HSE06+D3 run on Dy₂Te₄SO₁₄ (P1̄, triclinic) (remark: 4f levels left out) finished: theoretical band gap E_g = 4.90 eV
r2SCAN run on Hf2ReOs (Fm-3m) finished: ρ = 17.72 g/cm^3, cohesive energy per atom = 7.66 eV atom⁻¹, DOS at E_F = 0.77 per eV per atom
derived from HSE06, and from the study of self-trapping (r²SCAN, with the carrier's self-interaction removed), with any spin-orbit correction run on ZnO2 (Pa-3) finished: theoretical band gap (including any spin-orbit correction) minus the self-trapped hole level depth = 4.03 eV
PBEsol run on Sr5Sn2Bi (I4/mcm), (101) surface (remark: perhaps lowered by a distortion) finished: surface energy σ = 0.62 J/m²
r2SCAN run on titanium iron germanide (TiFe₁₄Ge) (Cmmm, orthorhombic) finished: ΔH_f = -0.07 eV atom⁻¹
PBEsol run on La-Mg-Bi compound La₃MgBi₅ (P6₃/mcm, hexagonal), (112̄0) surface plane finished: surface energy σ = 0.67 J/m²
derived from HSE06, and from the study of doping limits (r²SCAN+rVV10, against HSE06's band edges) run on CuAlGeTe4 (I-4) finished: Fermi energy range ΔE_F between the two doping limits = 0.49 eV
PBEsol run on Y3AlN (Pm-3m) finished: net magnetic moment μ = 0.00 Bohr magnetons per atom
PBEsol run on Hf5NiSn3 (P63/mcm), (21-30) surface, no spin finished: surface energy σ = 1.71 J/m²
r2SCAN run on Hf-Pt-Al compound Hf₆PtAl₂ (P6̄2m, hexagonal), (101̄1) surface plane finished: surface energy σ = 2.11 J/m²
r2SCAN run on Mg-Al compound Mg₃Al₂ (P4₁32, cubic) finished: ρ = 2.15 g/cm^3, decomposition energy ΔE_d (compound minus competing phases) = -3 meV/atom, cohesive energy per atom = 2.49 eV atom⁻¹, DOS at E_F = 0.33 per eV per atom
r²SCAN+rVV10 run on InAsS₃ (Cmc2₁, orthorhombic) finished: net magnetic moment μ = 0.00 Bohr magnetons per atom
r2SCAN run on Mg-Hf-Cu compound Mg₃HfCu₈ (R3m, rhombohedral) finished: shear modulus = 51 GPa, E-modulus = 134 GPa
r2SCAN run on hafnium nitride (Hf₁₁N₁₂) (P1̄, triclinic), interstitial Se atom finished: single-atom selenium binding energy in the host = -4.39 eV, ΔV_rel(Se_i) = 14.4 Å³, Δμ_tot of the cell upon incorporation of a single Se atom = 0.00 Bohr magnetons
HSE06 run on In₇PtAg₈Te₈Se₈ (P1, triclinic) finished: theoretical band gap E_g = 0.40 eV
r2SCAN run on lanthanum scandium platinum germanide (LaScPt₂Ge₂) (P3̄m1, trigonal) finished: bulk modulus B = 122 GPa
HSE06 run on α-Sr₃P₂O₈ finished: theoretical smallest valence-to-conduction band separation at the same k-point = 7.61 eV, theoretical band gap in the presence of spin-orbit coupling = 7.43 eV
HSE06+D3 run on Pb7HgTi12O32 (Cm) finished: theoretical band gap E_g = 2.71 eV
band alignment in G0W0 (on r²SCAN's bands) run on alpha-W₂La₂O₉, (100) surface plane (remark: about 0.8 eV more on a face of like energy) finished: electron affinity χ of the lowest-energy surface from G_0W_0 = 2.76 eV
r2SCAN run on thulium iron silicide (TmFe₃Si₂) (Pmmn, orthorhombic), (101) surface plane finished: surface energy σ = 2.06 J/m²
r2SCAN run on Mg-Pd-Al compound MgPd₆Al₈ (R3̄, rhombohedral) finished: ΔH_f = -0.78 eV atom⁻¹
r²SCAN+rVV10 run on niobium nickel selenide (Nb₂NiSe₅) (Cmcm, orthorhombic) finished: elongation of the Wulff polyhedron = 1.25, Wulff shape flatness = 3.27, area fraction of the dominant facet family in the Wulff shape = 56 %, surface energy weighted by Wulff facet area fractions = 0.37 J/m², formation energy E_f of 5 nm NPs = -0.763 eV atom⁻¹, Wulff crystal sphericity = 0.71
r²SCAN+U run on copper magnesium manganese oxide (Cu₁₅Mg₈MnO₃₂) (C2/m, monoclinic) (remark: the magnetic order is undecided) finished: maximum local magnetic moment = 3.27 Bohr magnetons, magnetization = 0.07 T, energy of the lowest non-ferromagnetic order relative to the ferromagnetic state = 0.0 meV per magnetic atom
r2SCAN run on niobium carbide (Nb₁₀C₇) (C2/m, monoclinic) finished: shear modulus = 137 GPa, E-modulus = 345 GPa